- In4AlP3Sb2 (Imm2, #44), pressurized to 2 GPa: HSE06 cell parameter a 4.238 angstrom, lattice parameter b 4.265 angstrom, c lattice constant 30.05 angstrom, ρ 5.031 g/cc, average nearest-neighbor distance ⟨dNN⟩ 2.573 angstrom, shortest center-to-vertex distance in the Sb coordination polyhedron 2.618 angstrom
- ScBiSbInO6 (R3, #146), pressurized to 4 GPa: r2SCAN cell parameter a 5.788 angstrom, c lattice constant 14.29 angstrom, ρ 7.046 g/cc, average nearest-neighbor distance ⟨dNN⟩ 2.061 angstrom, shortest center-to-vertex distance in the In coordination polyhedron 2.105 angstrom, maximum distance from In to its first-shell neighbors 2.214 angstrom
- Na2ZnSiS2Se2 (Fmm2, #42), (010) in-plane biaxial strain of +1.2%: r2SCAN cell parameter a 7.629 angstrom, lattice parameter b 7.714 angstrom, c lattice constant 13.41 angstrom, ρ 3.043 g/cc, average nearest-neighbor distance ⟨dNN⟩ 2.366 angstrom, shortest center-to-vertex distance in the Si coordination polyhedron 2.153 angstrom
- BaAl (Imma, #74): PBEsol cell parameter a 3.982 angstrom, lattice parameter b 5.654 angstrom, c lattice constant 11.24 angstrom, ρ 4.314 g/cc, average nearest-neighbor distance ⟨dNN⟩ 3.092 angstrom; vs experiment: BaAl (phase not stated): density 3.924 g/cm³ (X-ray density)
- Ge7Si (Cm): r2SCAN cell parameter a 13.23 angstrom, lattice parameter b 3.993 angstrom, c lattice constant 6.903 angstrom, ρ 4.964 g/cc, average nearest-neighbor distance ⟨dNN⟩ 2.428 angstrom, angle between the a and c axes of the conventional cell 100.1 deg
- Ta2NbRu6Pt3 (C2/m): r2SCAN cell parameter a 9.472 angstrom, lattice parameter b 5.542 angstrom, c lattice constant 6.746 angstrom, ρ 15.45 g/cc, average nearest-neighbor distance ⟨dNN⟩ 2.742 angstrom, angle between the a and c axes of the conventional cell 91.03 deg
- BaCaZnSe3 (Cmcm, #63): r2SCAN cell parameter a 4.244 angstrom, lattice parameter b 14.15 angstrom, c lattice constant 11.04 angstrom, ρ 4.808 g/cc, average nearest-neighbor distance ⟨dNN⟩ 2.684 angstrom, mean Ca–neighbor distance (6 nearest neighbors) 2.950 angstrom
- SnPbGe3Si3 (Pm, #6), (001) in-plane biaxial strain of +1%: r2SCAN cell parameter a 5.932 angstrom, lattice parameter b 4.162 angstrom, c lattice constant 8.204 angstrom, ρ 5.149 g/cc, average nearest-neighbor distance ⟨dNN⟩ 2.481 angstrom, shortest center-to-vertex distance in the Pb coordination polyhedron 2.680 angstrom
- PdCu2 (Fd-3m, #227): r2SCAN cell parameter a 6.720 angstrom, ρ 10.22 g/cc, average nearest-neighbor distance ⟨dNN⟩ 2.513 angstrom